Task: estimate the PBEsol on rescaled r2SCAN geometries result for cleavage through a sheet of C on Si sites in the (111) plane of CoSi2 (space group Fm-3m, cubic) (fluorite-type structure, 2.05 C per nm² (1 per 4 primitive surface cells), charge-neutral cell, cleaved between atomic planes 1.53 Å apart, Si-terminated on both sides) (remark: not checked against measurements; may be of another magnetic state).
Answer: E_seg per C atom (bulk → relaxed cleavage surface, negative values weaken cohesion) -0.60 eV, relative change in relaxed W_sep vs. the pure crystal -5.8 % and relaxed cleavage energy (sum over both faces) 3.22 J m⁻²